Task: estimate the r2SCAN meta-GGA result for a neutral O interstitial in Hf3GeO8 (P2/m) (24-atom cell).
Answer: max. displacement of host atoms 0.638 Å